Calculated properties

Sr$_2$MgTe$_3$ (P$\bar{3}$m1, #164); WC; bulk modulus B: 42 GPa
2H-niobium disulfide; PET-OMAD-S (machine-learned potential) (remark: doubtful: it includes the strain energy of another functional's geometry); total energy with respect to the R3m structure: 3.31 meV per atom
51R-silicon carbide, under uniaxial strain of +2.4% in the [0001] direction; Tersoff (force field); strain energy: 9.756 meV per atom; applied uniaxial stress (σ > 0 for tension): 12.73 GPa
cubic potassium niobate, ε = +3% along [001], all other strain components zero; rSCAN; median photon energy of the optical transitions: 5.307 eV
RbCoO$_6$Br (P312, #149); MACE-MPA-0 (machine-learned potential); volume: 14.7 A^3/atom
In$_3$PAs$_2$ (I$\bar{4}$m2, #119); r²SCAN; hole effective mass (harmonic mean over directions): 0.076 m₀
HfNi$_4$S$_4$ (I$\bar{4}$2m, #121); PBEsol+DMFT; maximum dynamically screened moment of a d shell in the paramagnetic state: 0.505 μB; instantaneous d-shell moment (maximum over sites): 1.055 μB; m*/m$_{band}$: 2.826
Cs$_3$SO$_4$F (P$\bar{4}$3m, #215); HSE; computed band-gap energy: 6.16 eV
TmAgSe$_2$ (P$\bar{4}$2$_1$m, #113); MACE-MPA-0 (machine-learned potential); C$_{44}$: 25.88 GPa; Poisson's ratio ν$_H$ in the Hill approximation: 0.268; aggregate compressional wave velocity V$_P$: 3.361 km s⁻¹; v$_t$ (polycrystal): 1.893 km s⁻¹; Debye temperature derived from elastic moduli: 217.2 K
Rh$_8$Ag (I4/mmm, #139); HSE12s; density of states within about 0.2 eV of the Fermi energy: 0.830 states/eV per atom
Ti$_3$TaC$_2$N$_2$ (R$\bar{3}$m, #166); LDA; density of states within about 0.2 eV of the Fermi energy: 0.347 states/eV per atom
YCu$_3$P$_2$ (P$\bar{3}$m1, #164); HSE; density of states within about 0.2 eV of the Fermi energy: 0.031 states/eV per atom; shear modulus (VRH average): 39.05 GPa; modulus of elasticity (Hill average): 105.1 GPa; C$_{11}$: 222.0 GPa; C$_{12}$: 82.09 GPa; C$_{13}$: 65.77 GPa